Calculated properties

amorphous Si2N2O slab bearing NH2 (1.7 nm⁻²), OH (3.4 nm⁻²) and NH (3.4 nm⁻²), reaction O-H* + Si3H8 → O-SiH2(SiH3)* + SiH4, A = 1.18 nm² per cell
functional: r2SCAN+rVV10
remark: one patch of a glass that a learned potential made; the slab has a lower form
dTS(H–Si) of the bond formed in the reaction: 2.19 Å
dTS(Si–O) of the bond formed in the reaction: 1.79 Å
dTS(O–H) of the bond cleaved in the reaction: 1.04 Å
Si-Si separation in the transition state, bond broken in the reaction: 2.82 Å
TS imaginary frequency (lower bound): 348 1/cm